Crystal	Symmetry	Case	Theory	Remark	Result
MoSeTe	#187	-	rVV10	-	reciprocal of the direction-averaged inverse hole effective mass 1.025 m_0; Hill shear modulus 28.94 GPa; Young's modulus (Voigt–Reuss–Hill average) 71.51 GPa; elastic modulus C$_{11}$ 136.7 GPa; elastic modulus C$_{12}$ 35.12 GPa
PbHgTe$_{2}$	#160	+2.4% biaxial strain in the (0001) plane	PBE+D3(BJ)	-	reciprocal of the direction-averaged inverse hole effective mass 0.349 m_0; strain-induced change in total energy 6.433 meV atom⁻¹; average in-plane normal stress (+ tensile, − compressive) 1.126 GPa
SnC$_{3}$O$_{8}$	#5	-	mBJ	doubtful	reciprocal of the direction-averaged inverse hole effective mass 2.961 m_0
CdZnGa$_{4}$O$_{8}$	#12	+1% biaxial strain in the (001) plane, other dimensions held	DFT (PBE)	doubtful	reciprocal of the direction-averaged inverse hole effective mass 1.706 m_0
InS	#58	+3.6% biaxial strain in the (100) plane	DFT (PBE)	-	reciprocal of the direction-averaged inverse hole effective mass 0.519 m_0; strain-induced change in total energy 10.79 meV atom⁻¹; average in-plane normal stress (+ tensile, − compressive) 1.880 GPa
CsKTeCl$_{6}$	#216	+1.5% biaxial strain in the (111) plane	r²SCAN+D3(BJ)	-	reciprocal of the direction-averaged inverse hole effective mass 2.411 m_0
GaAl$_{2}$B$_{3}$N$_{6}$	#8	+0.75% uniaxial strain along [010]	PBE+D3(BJ)	doubtful	reciprocal of the direction-averaged inverse hole effective mass 0.813 m_0
BiSbSeTe$_{2}$	#8	+2% biaxial strain in the (001) plane	PBE+D3(BJ)	doubtful: the gap is so narrow that the bands may be inverted	reciprocal of the direction-averaged inverse hole effective mass 0.116 m_0
Sn$_{4}$S$_{2}$TeSe	#6	-	r2SCAN meta-GGA	-	reciprocal of the direction-averaged inverse hole effective mass 0.480 m_0
KLiNb2O6	R3	-	DFT (PBE)	-	reciprocal of the direction-averaged inverse hole effective mass 1.672 m_0
Pb$_{2}$AlNbO$_{6}$	#25	-	DFT (PBEsol)	-	reciprocal of the direction-averaged inverse hole effective mass 0.464 m_0
YInAlN$_{3}$	#156	-2% biaxial strain in the (0001) plane	DFT (PBEsol)	doubtful	reciprocal of the direction-averaged inverse hole effective mass 0.704 m_0
AgAl$_{5}$S$_{8}$	#216	at 3 GPa	optB88-vdW	-	reciprocal of the direction-averaged inverse hole effective mass 0.995 m_0
Ba2SrZrTi2O9	Cmmm	-	PBE+rVV10L	doubtful	reciprocal of the direction-averaged inverse hole effective mass 1.267 m_0
AgBiO2	R-3m	-	PBE+D3(BJ)	-	reciprocal of the direction-averaged inverse hole effective mass 1.535 m_0
BiNbO$_{4}$	#115	-	DFT (PBEsol)	-	reciprocal of the direction-averaged inverse hole effective mass 0.669 m_0
Ba$_{2}$ZrSi$_{2}$O$_{8}$	#100	-	TPSS	doubtful	reciprocal of the direction-averaged inverse hole effective mass 3.193 m_0
AgAuRe$_{2}$O$_{8}$	#82	-	DFT (PBE)	doubtful	reciprocal of the direction-averaged inverse hole effective mass 2.378 m_0
ScGa$_{2}$AlO$_{6}$	#8	-	RPBE	doubtful	reciprocal of the direction-averaged inverse hole effective mass 4.872 m_0
In$_{2}$GaAl$_{3}$P$_{6}$	#156	-	DFT (PBE)	-	reciprocal of the direction-averaged inverse hole effective mass 0.319 m_0; Hill shear modulus 40.03 GPa; Young's modulus (Voigt–Reuss–Hill average) 101.4 GPa; elastic modulus C$_{11}$ 129.6 GPa; elastic modulus C$_{12}$ 48.57 GPa
cubic BaZrO3	Pm-3m	-	TASK	doubtful	reciprocal of the direction-averaged inverse hole effective mass 1.271 m_0
HgZn$_{4}$S$_{5}$	#119	-	DFT-LDA	-	reciprocal of the direction-averaged inverse hole effective mass 0.306 m_0; Hill shear modulus 31.34 GPa; Young's modulus (Voigt–Reuss–Hill average) 83.43 GPa; elastic modulus C$_{11}$ 131.5 GPa; elastic modulus C$_{12}$ 43.24 GPa
RbInS2	I-42d	-	DFT (PBEsol)	-	reciprocal of the direction-averaged inverse hole effective mass 0.760 m_0
SnSi$_{4}$Ge$_{5}$	#82	-0.5% uniaxial strain along [001]	DFT (PBEsol)	-	reciprocal of the direction-averaged inverse hole effective mass 0.161 m_0; strain-induced change in total energy 0.181 meV atom⁻¹; σ$_{uniaxial}$ (tensile > 0) -0.482 GPa